Simulation summary

Co4GeSi3 in R3, point defect N_i^{0}, 32-atom cell, from the pure elements
functional: DFT-LDA
remark: doubtful: it includes the strain energy of another functional's geometry
formation energy: 1.50 eV

aluminum gallium selenide (AlGa5Se6), nanosheet
functional: LAK
remark: doubtful
ionization energy: 6.08 eV

CoSbS (cobalt sulfoantimonide) in P213, point defect Sb_S^{0}, 24-atom cell, from the pure elements
functional: LAK
remark: doubtful: it includes the strain energy of another functional's geometry
formation energy: 2.98 eV

Tl2O (dithallium oxide) in R-3m, nanosheet, 4 layers
functional: r2SCAN+rVV10
mean distance to the nearest neighbour: 2.523 Å
height between the outermost atoms: 22.17 Å
mean spacing of the layers: 6.380 Å